PbKSb (No. 186) by HSE -> calculated energy band gap 0.7 eV